Computed values

crystal & space group & system & method & remark & result \\
\hline
β-Ga2O3 & C2/m & Te on O's site, charge +1, spin 1/2, on the O site with 3 Ga at a mean 1.91 Å, about Cs symmetry, nucleus: O with 4 Ga at 1.87 to 2.14 Å, 3.09 Å from the atom with the most spin & r2SCAN on HSE06 geometries & this charge is never the stable one; in a test radical the isotropic part was over 25% off the all-electron value & a_iso(¹⁷O) -14.5 MHz; axial component of the ¹⁷O hyperfine tensor, (A∥ − A_iso)/2 -3.86 MHz \\
Hf0.5Zr0.5O2:(La,Mo) in the polar Pca2₁ phase, on 12.5% and 6.25% of cation sites respectively & - & stress-free, Hf13Zr13La4Mo2O64 SQS supercell, one configuration & LDA & not checked against measurements & lattice parameter a 5.266 angstrom; lattice parameter b 5.076 angstrom; c 5.095 angstrom \\
the reaction Co(CH2CHCH2)(CO)3* → Co(CH2CHCH)(CO)3* + H* on Co/Si-terminated CoSi(100) precovered with 2.6 CH2CHCH2 per nm² & - & 1.56 nm² cell & rev-vdW-DF2 & this method missed its lab check on clean surfaces' barriers; any barrier to entering the layer is left out & transition-state energy referenced to the vapour-phase reactant -0.88 eV \\
hydroxylated α-Al2O3(0001), with 15.3 bridging OH per nm² & - & O atom (in a molecule with no bond to the surface; bonded to H and P; donating an H bond to O; one of 2 alike) of intact adsorbed BuPO3H2, coverage 0.73 per nm² & r2SCAN ΔSCF on r2SCAN+rVV10 geometries & not checked against measurements & core-level O 1s binding-energy shift (relative to O bonded to H and P in gaseous BuPO3H2) -2.72 eV; initial-state part of the O 1s shift (relative to O bonded to H and P in gaseous BuPO3H2) -1.36 eV; final-state (screening) part of the O 1s shift (relative to O bonded to H and P in gaseous BuPO3H2) -1.36 eV \\
F diffusion along the coherent interface of W(001) with TiN(001) & - & 1:1 surface unit cells, twist angle 0°, in-plane strain in TiN of 5.9% and 5.9% & GGA-PBEsol & the same calculation in r2SCAN missed its lab check; an idealized interface; metastable, as the host can rebuild around the defect & interstitial F energy relative to the most stable F site there 0.00 eV \\
hydroxylated monoclinic ZrO2(-111), with 4.5 bridging OH per nm² & - & N atom (bonded to 2 C and Zr, and to Zr of the surface; one of 2 alike) of intact adsorbed Zr(NMe2)4, coverage 0.75 per nm² & HSE06 ΔSCF on r2SCAN+rVV10 geometries & not checked against measurements; a bond of the surface opens & binding-energy shift of the N 1s photoelectron peak relative to the N site bonded to 2 C and Zr in the gas-phase TDMAZ precursor -0.40 eV \\
amorphous SiO2 with 4.1 OH/nm² & - & band of the twist of CH2 bonded to two C (mixed with the rock of CH3 bonded to C; bend of CH bonded to two C and Ru; one mode per cell) at the reacting site before the step O-H* + O-Ru(EtCp)* → (O)2Ru* + EtCpH (earlier: Ru(EtCp)(dmpd) binds at O-H and loses dmpd as Hdmpd; dmpd = 2,4-dimethylpentadienyl), simulation cell of 1.5 nm² & rev-vdW-DF2 & not checked against measurements; one small patch, and a learned potential made the glass & IR intensity per cell with the field normal to the surface 0.1 km/mol \\
Mo(CH2CHCHCH2)3* → Mo(CH2CHCHCH2)2* + CH2CHCHCH2* on Mo(110) precovered with 11.4 O atoms/nm² & - & A = 1.75 nm² & harmonic transition-state theory on r2SCAN+rVV10//rev-vdW-DF2 & the same calculation in rev-vdW-DF2 missed its lab check on clean surfaces' barriers; the layer has a lower arrangement that the search missed; the barrier may be far too high, as the path may not begin at the reactant's lowest pose; the layer rearranges into a higher form than its reference, and a lower one may exist; any barrier to entering the layer is left out; only an estimate, as no saddle converged; may be too fast, as any rise to the separated fragments isn't counted & log10 of the reactive uptake coefficient at 300 °C, excluding site blocking by the layer -0.2 \\
h-BN & P63/mmc & N on B's site next to interstitial H, at the measured lattice, charge 0, Cs symmetry, atom: the defect's N, with 2 N as neighbours & r²SCAN & - & Einstein frequency along the stiffest axis (all other atoms fixed) 785 cm⁻¹; Einstein wavenumber along the intermediate principal axis (all other atoms fixed) 741 cm⁻¹; Einstein wavenumber along the softest principal axis (all other atoms fixed) 457 cm⁻¹ \\
interstitial H near the interface of amorphous SiO2 on β-Ga2O3(-201) & - & 5.9 Å into the amorphous SiO2 from interface 2, bonded to 1 O at charge +1, bonded to 1 Si at charge -1, Fermi level at the VBM of β-Ga2O3, against H2 molecules & r²SCAN & one site in one model; not checked against measurements & E_form(q = 0) 2.25 eV \\
single F adatom on monolayer MoTe2 & - & - & rev-vdW-DF2 & not checked against measurements & E_b of the adatom relative to the free atom (negative = bound) -2.536 eV \\
4H-SiC & P63mc & Hg on Si's site, 4H polytype, charge 0, spin 1, on the hexagonal site of Si, about Cs symmetry, nucleus: Hg with 4 C at 2.12 to 2.21 Å, part of the defect, 2.21 Å from the atom with the most spin & DD-PBE0 on HSE06 geometries & - & integrated spin magnetization in the atom's Voronoi volume 0.210 electrons \\
anatase (titanium(IV) oxide) & - & Ni dopant on a Ti site, charge +2, spin 1, about C2 symmetry, nucleus: O with 1 Ni at 1.84 Å and 2 Ti at 2.16 to 2.37 Å, with the most spin, mean of 2 alike & PBEsol on HSE06 geometries & a lower, rearranged state exists & a_iso(¹⁷O) -14.2 MHz; axial component of the ¹⁷O hyperfine tensor, (A∥ − A_iso)/2 -49.7 MHz; ¹⁷O quadrupolar coupling constant C_Q -7.39 MHz; integrated spin magnetization in the atom's Voronoi volume 0.697 electrons \\
diamond (carbon) & - & Cr at a substitutional site, charge -1, spin 1/2, about D2d symmetry, nucleus: C with 4 C at 1.52 to 1.54 Å, 5.05 Å from the atom with the most spin, mean of 4 alike & HSE & - & ¹³C hyperfine A-tensor eigenvalue closest to zero 1.03 MHz; intermediate-magnitude principal value of the ¹³C hyperfine tensor 1.12 MHz; ¹³C hyperfine principal value A_zz (largest in magnitude) 1.48 MHz; core-polarization contribution to the ¹³C isotropic hyperfine coupling constant 0.01 MHz \\
gas-phase dissociation Ni(OH)(dmamp)⁺ → Ni(OH) + dmamp⁺ (rearranged) & - & dmamp: 1-dimethylamino-2-methyl-2-propoxo & ωB97M-V//ωB97X-D3(BJ) & not checked against measurements & energy change on dissociation at 0 K 1.02 eV \\
hexagonal rhenium (Re) & P63/mmc, hexagonal & free-standing 0.74 nm diameter [2-1-10] nanowire, 8-atom repeat unit & PBEsol + non-self-consistent spin-orbit coupling on rescaled r2SCAN geometries & partly reconstructed from the ideal cut & N(E_F) 0.960 states/(eV atom) \\